First-principles data

Ibam Ba2ZnBi2(010) on P21/c TaON(100) by r2SCAN+rVV10 with HSE06 band edges => hole barrier from Ba2ZnBi2 into TaON 3.25 eV, electron barrier from TaON into Ba2ZnBi2 0.207 eV
GaN(11-20) [P6_3mc]/Si(110) [Fd-3m] heterojunction, fit 2 by r2SCAN+rVV10 with HSE06 band edges => hole barrier from GaN into Si -1.68 eV, electron barrier from Si into GaN 0.402 eV; vs experiment: the interface of GaN with Si: valence band offset 1.8 eV (in size), conduction band offset 0.5 eV (in size)
Pm-3m KZnF3(100) on I4/mmm La2O2Te(102) by r2SCAN+rVV10 with HSE06 band edges => hole barrier from KZnF3 into La2O2Te -3.93 eV, electron barrier from La2O2Te into KZnF3 -0.174 eV
BN(0001) [P6_3/mmc]/CuCl(110) [F-43m] heterojunction by r2SCAN+rVV10 with HSE06 band edges => hole barrier from BN into CuCl -0.702 eV, electron barrier from CuCl into BN 2.45 eV
Gd3BiO3(100) [C2/m]/CuInSe2(110) [I-42d] heterojunction by r2SCAN+rVV10 with HSE06 band edges (remark: 4f levels left out) => hole barrier from Gd3BiO3 into CuInSe2 1.44 eV, electron barrier from CuInSe2 into Gd3BiO3 1.32 eV
BaNiF6(11-20) [R-3m]/LaSb5O12(10-11) [R-3m] heterojunction by r2SCAN+rVV10 with HSE06 band edges => hole barrier from BaNiF6 into LaSb5O12 -1.40 eV, electron barrier from LaSb5O12 into BaNiF6 -2.13 eV
Ba2PCl(10-14) [R-3m]/Ge(100) [Fd-3m] heterojunction by r2SCAN+rVV10 with HSE06 band edges => hole barrier from Ba2PCl into Ge -0.753 eV, electron barrier from Ge into Ba2PCl 0.391 eV
BiTaO4(010) [Pnna]/MgBe2N2(0001) [P-3m1] heterojunction by r2SCAN+rVV10 with HSE06 band edges => hole barrier from BiTaO4 into MgBe2N2 -2.00 eV, electron barrier from MgBe2N2 into BiTaO4 -3.22 eV
SrS2(001) [I4/mcm]/Ge(100) [Fd-3m] heterojunction, fit 2 by r2SCAN+rVV10 with HSE06 band edges => hole barrier from SrS2 into Ge 0.231 eV, electron barrier from Ge into SrS2 1.94 eV
RbLuS2(10-14) [R-3m]/Te(10-10) [P3_121] heterojunction by r2SCAN+rVV10 with HSE06 band edges => hole barrier from RbLuS2 into Te -1.09 eV, electron barrier from Te into RbLuS2 1.73 eV
SnO2(110) [P4_2/mnm]/Na3OCl(110) [Pm-3m] heterojunction, fit 2 by r2SCAN+rVV10 with HSE06 band edges => hole barrier from SnO2 into Na3OCl -2.90 eV, electron barrier from Na3OCl into SnO2 -3.70 eV
RbAgO(100) [I4/mmm]/CuGaSe2(103) [I-42d] heterojunction by r2SCAN+rVV10 with HSE06 band edges => hole barrier from RbAgO into CuGaSe2 -0.668 eV, electron barrier from CuGaSe2 into RbAgO 0.849 eV